r2SCAN meta-GGA gives Al substituting for O in tetragonal BaO2 (space group I4/mmm) (1 in 32) a unit cell dimension a of 3.833 Å, a lattice parameter c of 7.042 Å, a mean dopant–nearest-neighbour distance of 1.734 Å and a relative change in mean atomic volume of 3.960 %.
BEEF-vdW gives the (010) surface of barytocalcite CaBaC2O6 (7.8-Å-thick slab) (remark: doubtful: it includes the strain energy of another functional's geometry) a surface energy σ of 0.75 J m-2.
r2SCAN+rVV10 gives SnGe2 (space group C2/m) a density of electronic states g(E) within roughly 0.4 eV on either side of the Fermi level of 0.057 states/eV per atom.
DFT (PBEsol) predicts that the neutral Te self-interstitial (Te_i) in Hg2CdSeTe2 (space group Imm2) (30 atoms per supercell) has a computed highest occupied to lowest unoccupied eigenvalue gap of 0.016 eV.
DFT (PBEsol) predicts that Pt substituting for Rh (site 2 of 5) in CrFeRh14 (space group P4/mmm) (1 in 28) has a substitutional energy of -0.22 eV.
HSE06 hybrid DFT gives the (100) surface of Pt2Rh5 (space group I4/mmm) (6.7-Å-thick slab) a density of electronic states g(E) within roughly 0.2 eV on either side of the Fermi level of 1.086 states/eV per atom.
PET-OMAD-S (machine-learned potential) predicts that the (110) surface of Ta3W4Mo (space group P4/mmm) (9.0 Å film) has a surface energy σ of 3.16 J m-2.
DFT (PBEsol) predicts that a neutral interstitial H atom (H_i) in Pa3P4 (space group I-43d) (28-atom cell, Pa-rich growth conditions) has an E_form of 0.20 eV.
PBEsol+DMFT predicts that Sb substituting for Mo in WC-type MoN (space group P-6m2) (12.5% Sb) has a max. long-lived d moment (PM state) of 0.235 Bohr magnetons and a maximum short-time (τ = 0) d-shell moment of 1.730 Bohr magnetons.
rVV10 gives W2O3I4 (space group C2/m) (remark: without LO-TO splitting) a highest phonon wavenumber at q = 0 (without LO–TO splitting) of 825 cm-1.
HISS predicts that the (110) surface of SrHN (space group Cmcm) (12.0-Å-thick slab) has a computed Eg^dir of 2.541 eV.
r2SCAN+SOC gives Bi substituting for Ge in Sc4Ge2O (space group I4/mmm) (1 in 10) a density of electronic states g(E) within roughly 0.4 eV on either side of the Fermi level of 0.751 states/eV per atom.
r2SCAN meta-GGA predicts that the (110) surface of GaMn2Mo (space group Fm-3m) (6.2-Å-thick slab) (remark: doubtful) has a workfunction of 4.48 eV.
DFT (PBEsol) predicts that In substituting for Zn (site 1 of 3) in YbZn11 (space group I41/amd) (1 in 22) has a substitutional energy of 0.35 eV.
DFT-LDA predicts that As incorporated on the N sublattice (As_N) (site 2 of 4) in W4NbCN4 (space group P3m1) (1 out of 16) has a density of electronic states g(E) within roughly 0.4 eV on either side of the Fermi level of 0.308 states/eV per atom.
DFT (PBEsol) gives AlCuRhHf (space group F-43m) a density of electronic states g(E) within roughly 0.2 eV on either side of the Fermi level of 0.592 states/eV per atom, a mean Fermi speed of 4.172 10⁵ m/s, a G_Hill of 41.78 GPa, a Young's modulus (Voigt–Reuss–Hill average) of 116.0 GPa, an elastic constant C11 of 209.1 GPa and an elastic constant C12 of 155.2 GPa.
DFT-LDA gives inverse Heusler CoMn2Si a V/N of 10.4 Å^3/atom.
r2SCAN meta-GGA predicts that Si incorporated on the Ge sublattice (Si_Ge) (site 1 of 2) in ordered La4Ge2.5Sn0.5 (space group I-4) (1 out of 10) has a unit cell dimension a of 9.474 Å, a lattice parameter c of 9.458 Å, an average bond length at the dopant site (8 nearest neighbors) of 3.260 Å and a relative change in mean atomic volume of -0.171 %.
BEEF-vdW predicts that In incorporated on the Ga sublattice (In_Ga) (4-fold site) in Ga2Au2Ba (space group P4/nmm) (1 out of 16) (remark: doubtful) has a substitutional energy of 0.10 eV.
r2SCAN meta-GGA predicts that the (101) surface of Al4PtGe (space group P4/mmm) (6.9-Å-thick slab) has an average distance from each atom to its closest neighbor of 2.482 Å, a slab thickness between the outermost nuclei of 4.771 Å and a smallest interatomic separation of 2.404 Å.
HSE06 hybrid DFT gives In2Ag2S3Te (space group C2) a unit cell dimension a of 13.08 Å, a unit cell dimension b of 6.009 Å, a lattice parameter c of 6.135 Å and an angle between the a and c axes of the conventional cell of 116.8 degrees.
HSE06 hybrid DFT predicts that a (100) film of Pt8Al (about 8 Å thick ({110} on the underlying cubic axes), with Ni for the outermost Pt) has a computed band gap Eg of 0.00 eV.
DFT (PBEsol) gives the (110) surface of AlScYMg (space group F-43m) (7.5-Å-thick slab) a computed band gap Eg of 0.00 eV.
HSE06 hybrid DFT predicts that the (100) surface of GeSc2Te4 (space group I-4m2) (5.9-Å-thick slab) has a computed Eg^dir of 1.853 eV.